DFT results

Task: estimate the DFT-HSE06 result for the (112̄0) Al₅As₄Sb surface (R3m, rhombohedral) (4.1 Å film).
Answer: computed bandgap 2.5 eV

Q: What does DFT-r2SCAN give for the (110) SnGe surface (F4̄3m, cubic) (8.6 Å film, hydrogen-capped)?
A: The computed bandgap is 1.0 eV.

Q: What does DFT-PBEsol give for the (0001) Bi₃Pt₂Sb surface (R3̄, rhombohedral) (4.0 Å film)?
A: The computed bandgap is 0.0 eV.

Task: estimate the WC result for La₂Si₃N₄O₃ (P4̄2₁m, tetragonal).
Answer: computed bandgap 2.8 eV

Q: What does DFT-PBE give for a film, in (112̄0) orientation, of GaP (about 8 Å thick, with N for the outermost P)?
A: The computed bandgap is 0.8 eV.

Q: What does HSE06+D3(BJ) give for GaAl₂P₂As (P3m1, trigonal)?
A: The computed bandgap is 1.9 eV.

Task: estimate the DFT-PBEsol result for a film, in (101̄0) orientation, of CrTe (about 10 Å thick, with S for the outermost Te).
Answer: computed bandgap 0.0 eV

Q: What does BLYP give for NbTaN₂ (C2, monoclinic)?
A: The computed bandgap is 0.0 eV.